- Mo2N [I41/amd], randomly placed N vacancies, 12.0 per 100 lattice sites, or 36% of the N sites: r2SCAN on PBEsol geometries (remark: the perfect host distorts too; even the perfect host changes shape in PBEsol, so it may not keep this structure; a cell changed shape, which a film might not allow) rough proportion of the projected density of states (PDOS) at the Fermi energy due to molybdenum 98 %, rough proportion of the projected density of states (PDOS) at the Fermi energy due to nitrogen 2 %
- Ir80Al20 with an amorphous structure, prepared by the melt-quenching technique: r2SCAN on PBEsol geometries (remark: a learned potential made the glass) approx. PDOS_Ir(E_F)/ΣPDOS(E_F) 100 %, approx. PDOS_Al(E_F)/ΣPDOS(E_F) 0.0 %